{"compound": "LaZr2VO8", "space_group": "I-42m", "method": "r2SCAN", "calculated energy gap [eV]": 2.81}
{"compound": "Be3MgTe4", "space_group": "P-4m2", "method": "r²SCAN+rVV10", "formation energy [eV atom⁻¹]": -0.56}
{"compound": "AlGaSiS4", "space_group": "I-4", "method": "r2SCAN", "magnetic moment [μB/atom]": 0.00}
{"compound": "V7CuBa16F48", "space_group": "P-1", "method": "r²SCAN+U", "remark": "the magnetic order is undecided", "largest site-resolved magnetic moment [Bohr magnetons]": 2.21, "μ0M [T]": 0.08, "absolute value of the spin polarization at EF [%]": 74, "energy advantage of parallel spin alignment over the best alternative arrangement [meV per magnetic atom]": 0.0}
{"compound": "RaBaWO5", "space_group": "Pnma", "method": "r2SCAN", "mass per unit volume [g/cm3]": 8.20, "energy relative to competing phases [meV per atom]": 13, "atomisation energy per atom [eV atom⁻¹]": 6.11}
{"compound": "Pt9Sr5P7", "space_group": "P-6", "method": "r²SCAN+rVV10", "magnetic moment [μB/atom]": 0.00}
{"compound": "ZnAu2Ir2Ti4", "space_group": "I4/mmm", "method": "r2SCAN", "cell volume per atom [Å³/atom]": 15.7}
{"compound": "MoKO2", "space_group": "R-3m", "method": "r²SCAN+U", "cell volume per atom [Å³/atom]": 13.8}